DFT results

TASK on r²SCAN+rVV10 geometries gives a ferroelectric Pca2_1 Hf₀.₅Zr₀.₅O₂(001) film sandwiched between Ti-terminated TiN(111) electrodes under short-circuit conditions (8 cation planes thick, ordered alloy, rock-salt TiN strained to fit the film, abrupt single-domain model, polarization counted from cubic fluorite) (remark: the same calculation in HSE06 missed its lab check; the film became distorted at an interface) an n-type Schottky barrier with polarisation pointing towards the interface of 0.51 eV.
TASK on r²SCAN+rVV10 geometries gives a shorted capacitor of tetragonal (P4mm) BaTiO3 (001) between Pt(001) electrodes (17 cation planes thick, ending in TiO2, fcc Pt strained to fit the film, abrupt single-domain model, with Al in place of all the outermost cations at its top interface, polarized toward the top interface) (remark: the same calculation in HSE06 missed its lab check; carriers spilled into the film in r2SCAN+rVV10, so barriers and fields reflect a pinned band edge, not the interface) a conduction-band offset from the electrode Fermi level (P away from the interface) of 0.47 eV, an n-type Schottky barrier with polarisation pointing towards the interface of -0.23 eV, a Φp (P pointing away from the interface) of 2.14 eV and a p-type Schottky barrier with polarisation pointing towards the interface of 2.84 eV.
TASK on r²SCAN+rVV10 geometries predicts that (0001)-oriented wurtzite Al₀.₆₇Sc₀.₃₃N between shorted (110)-oriented molybdenum electrodes (8 cation planes thick, ordered alloy with zigzag chains of the rarer cation, bcc Mo strained to fit the film, single domain, with 1/3 O added for each outermost cation at its top interface, polarized toward the top interface) (remark: the same calculation in HSE06 missed its lab check; an interface reacted) has a conduction-band offset from the electrode Fermi level (P away from the interface) of 1.30 eV, an n-type Schottky barrier with polarisation pointing towards the interface of 1.60 eV, a Φp (P pointing away from the interface) of 2.65 eV and a p-type Schottky barrier with polarisation pointing towards the interface of 2.35 eV.